According to r2SCAN+rVV10 on r2SCAN geometries, an extra Ru atom in amorphous Al2SiO5 (charge +1, Fermi level at mid-gap, mean over cells' lowest sites) (remark: not checked against measurements; a learned potential made the glass) has a formation energy with μ_Ru = E(bulk Ru) of 3.62 eV and an insertion energy relative to an isolated Ru atom of -3.05 eV.